Simulation summary

r²SCAN+SOC run on HfPtPdCu (I-4m2), neutral Pd-on-Pt antisite, 32-atom cell, from the pure elements (remark: doubtful: it includes the strain energy of another functional's geometry) finished: formation enthalpy = 0.55 eV
HSE06 run on Zr3Ti3Au2 (Pmm2, no. 25), neutral Au-site vacancy (site 1 of 2), 32-atom cell, chemical potentials of the pure elements (remark: doubtful: it includes the strain energy of another functional's geometry) finished: formation enthalpy = 4.43 eV
r²SCAN+rVV10 run on HfZrSe3Te (Pm, no. 6), neutral Hf self-interstitial, 24-atom cell, chemical potentials of the pure elements (remark: doubtful: it includes the strain energy of another functional's geometry) finished: formation enthalpy = -0.93 eV
PBEsol run on Sn3Si4C3 (Cm, no. 8), neutral Sn-site vacancy (site 1 of 3), 30-atom cell, chemical potentials of the pure elements (remark: doubtful: a label or description may not fit the structure that was computed) finished: formation enthalpy = -1.55 eV